{"formula": "triclinic C₁₆H₂₄Cl₆N₂Pt", "sg": "P-1", "xc": "r²SCAN+rVV10", "electrons per atom (filled shells, N 2p)": 3.5, "band centre from the valence band top (filled shells, N 2p) [eV]": -6.47, "electrons per atom (filled shells, H 1s)": 0.6, "band centre from the valence band top (filled shells, H 1s) [eV]": -4.75, "electrons per atom (filled shells, Pt 5d)": 8.0, "band centre from the valence band top (filled shells, Pt 5d) [eV]": -3.15}
{"formula": "ScCoGa", "sg": "P-62m", "xc": "r²SCAN with spin–orbit coupling", "orbital moments (spins along c, Sc) [μB]": -0.003, "orbital moments (spins along a, Sc) [μB]": -0.003}
{"formula": "C7H6N2", "sg": "P21", "xc": "r²SCAN+rVV10", "formation energy [eV/atom]": 0.02}
{"formula": "rhombohedral Cu₃Al₂", "sg": "R-3m", "xc": "r2SCAN meta-GGA", "interband ε2 (0.5 eV)": 16, "interband ε2 (0.75 eV)": 5.4, "interband ε2 (1 eV)": 3.8, "interband ε2 (1.25 eV)": 4.7, "interband ε2 (1.5 eV)": 17, "interband ε2 (2 eV)": 31}
{"formula": "monoclinic Ti₈Bi₂Sb", "sg": "C2/m", "xc": "r2SCAN meta-GGA", "formation energy [eV/atom]": -0.24}
{"formula": "CaAsO3", "sg": "P-1", "xc": "r2SCAN meta-GGA", "mean Bader charge (Ca) [e]": 1.65, "mean Bader charge (As) [e]": 2.28, "mean Bader charge (O) [e]": -1.31}
{"formula": "YZr2Cu4Si4", "sg": "Immm", "xc": "r2SCAN meta-GGA", "nearest neighbours (Si–Si) [Å]": 2.38, "nearest neighbours (Cu–Si) [Å]": 2.40, "nearest neighbours (Zr–Si) [Å]": 2.83, "nearest neighbours (Y–Si) [Å]": 2.86}
{"formula": "orthorhombic W₂BeB", "sg": "Amm2", "xc": "r2SCAN meta-GGA", "plasma frequency [eV]": 6.06, "rms Fermi velocity [×10⁵ m/s]": 6.30, "resistivity times mean free path [×10⁻¹⁶ Ω m²]": 9.19, "lowest plasma frequency [eV]": 5.34, "highest plasma frequency [eV]": 6.66, "resistivity times mean free path along best axis [×10⁻¹⁶ Ω m²]": 7.69}
{"formula": "Ba2Sr3In4", "sg": "P-3m1", "xc": "r2SCAN meta-GGA", "shear modulus [GPa]": 9.2, "Young's modulus [GPa]": 24.5, "Poisson ratio": 0.32, "density [g/cm³]": 4.82, "hydrostatic bulk modulus [GPa]": 22.5, "universal anisotropy index": 3.2}
{"formula": "Sc4CoAl", "sg": "F-43m", "xc": "r2SCAN meta-GGA", "quadrupole coupling size (Al) [MHz]": 3.60, "highest NQR line (Al) [MHz]": 1.08}
{"formula": "PbMoCl6", "sg": "C2/c", "xc": "r²SCAN+U+rVV10", "electrons per atom (filled shells, Pb 6s)": 2.0, "band centre from the valence band top (filled shells, Pb 6s) [eV]": -6.50, "electrons per atom (filled shells, Pb 6p)": 1.2, "electrons per atom (filled shells, Mo 4d)": 4.4, "electrons per atom (filled shells, Cl 3p)": 5.4, "band centre from the valence band top (filled shells, Cl 3p) [eV]": -2.26}
{"formula": "triclinic C₁₆H₁₃BrN₂O₄S", "sg": "P-1", "xc": "r²SCAN+rVV10", "distance to the next valence band [eV]": 0.09}
{"formula": "Sc3RhO", "sg": "I4/mcm", "xc": "r2SCAN meta-GGA", "volume [Å³/atom]": 16.1}
{"formula": "triclinic C₁₂H₃₂Er₂O₂₂", "sg": "P-1", "xc": "r²SCAN+rVV10", "electrons per atom (filled shells, Er 5d)": 1.1, "band centre from the valence band top (filled shells, Er 5d) [eV]": -3.15, "electrons per atom (filled shells, H 1s)": 0.5, "band centre from the valence band top (filled shells, H 1s) [eV]": -5.20, "electrons per atom (filled shells, C 2p)": 2.5, "band centre from the valence band top (filled shells, C 2p) [eV]": -4.38}
{"formula": "trigonal Li₂TeBr₆", "sg": "P-31m", "xc": "r²SCAN shifted to the HSE06 gap with spin–orbit coupling", "theoretical onset above band gap [eV]": 0.00, "onset of direct absorption at 10 per μm [eV]": 2.78, "direct absorption at 589 nm [per μm]": 0.00, "efficiency of an ideal solar cell 0.5 μm thick by direct absorption [%]": 11.6}
{"formula": "triclinic C₁₅H₁₉ClO₃", "sg": "P-1", "xc": "HSE06 hybrid DFT", "theoretical least direct gap [eV]": 4.47, "theoretical band gap with spin-orbit coupling [eV]": 4.47}